DFT results

Calculations on a Ru atom (in a molecule with no bond to the surface; bonded to 7 C) of intact adsorbed tricarbonyl(1,3-cyclohexadiene)ruthenium on (0001)-oriented α-Al2O3 with its surface hydroxylated to 15.3 bridging OH per nm² (at a coverage of 0.73/nm²) with r2SCAN+rVV10 yield a shortest Ru–C bond length of 1.90 Å, a maximum Ru–C bond length of 2.23 Å and a height above the topmost non-hydrogen atom of the adsorbate-free surface of 3.8 Å.